Computed values

With DFT-PBEsol, we obtain for monoclinic SiGe2N4 [P21/m] an average volume per atom of 12 Å³/atom.
Calculations on the (11-20) surface of 1T-NiTe2 [P-3m1] (9.7 Å film) with DFT-PBE yield a nearest-neighbor distance averaged over all atoms of 2.507 Å, a film thickness t from the outermost nuclear positions of 7.894 Å and a shortest interatomic distance of 2.479 Å.
With MACE-MPA-0 (machine-learned potential), we obtain for Cd substituting for Ga (site 2 of 2) in Lu3GaO6 [R-3] (1 in 4) a substitutional energy of 3.5 eV.
Calculations on a (10-10)-oriented surface of β-copper monochloride (thickness t = 9.9 Å) with LDA+U yield an ionization energy of 6.8 eV.
With DFT-PBEsol, we obtain for O_F in monoclinic chromous fluoride (CrF2) [P21/c] (12.5% O doping, -1.2% biaxial strain in the (100) plane) a theoretical E_gap (HOMO-LUMO) of 0.122 eV.
With r2SCAN+rVV10, we obtain for tetragonal Si2CO2 [I-4m2] a theoretical energy band gap of 3.2 eV.
With DFT-PBE, we obtain for monoclinic Ge3SnSi2N8 [Pm] a ρ of 4.741 g cm⁻³, a nearest-neighbor distance averaged over all atoms of 1.802 Å, a unit-cell parameter a of 8.052 Å, a b of 3.097 Å, a lattice constant c of 8.140 Å and a conventional unit cell angle β of 119.4 deg.
With DFT (LDA), we obtain for a (10-10)-oriented surface of rhombohedral Hf2CN [R-3m] (thickness t = 5.5 Å) a specific surface energy of 4.0 J/m2.
With DFT-PBEsol, we obtain for the (110) surface of K4PtNiH4 [P4/mmm] (5.7 Å film) an electron affinity of 1.8 eV.
With DFT-PBE, we obtain for the (010) surface of Ni2GaAs [Pmc21] (17.4 Å film) a specific surface energy of 1.2 J/m2.
With DFT-PBE, we obtain for N_O (site 2 of 5) in monoclinic GeSiO4 [C2] (6.25% N doping) a unit-cell parameter a of 7.075 Å, a b of 7.952 Å, a lattice constant c of 7.095 Å, an average distance from the impurity site to the 2 nearest atoms of 1.716 Å and a per-atom volume change ΔV/V0 of -0.187 %.
Calculations on the (11-20) surface of AgGaO2 [P3m1] (7.8 Å film) with DFT-PBE yield a theoretical minimum direct energy gap of 0.966 eV. In the lab, bulk AgGaO2 (β, Pna21) shows a band gap of 2.1 eV.
With LDA (VWN), we obtain for a (010)-oriented surface of monoclinic Li2Au3Sn [C2/m] (thickness t = 8.4 Å) (remark: doubtful: it includes the strain energy of another functional's geometry) a specific surface energy of 0.9 J/m2.
With PBE+D3(BJ), we obtain for trigonal Se [P3221] a unit-cell parameter a of 4.060 Å and a lattice constant c of 5.135 Å. In the lab, it shows a = 4.366, c = 4.959 Å (hexagonal, 298 K).
With DFT (LDA), we obtain for a two-dimensional (2D) nanosheet of CdI2-type iron dibromide (layer number N = 1) a vacuum work function of 5.1 eV.
With DFT-PBE, we obtain for a (11-20)-oriented surface of trigonal Mg2Cd2Se3Te [P3m1] (thickness t = 4.4 Å) a nearest-neighbor distance averaged over all atoms of 2.581 Å, a film thickness t from the outermost nuclear positions of 3.003 Å and a shortest interatomic distance of 2.520 Å.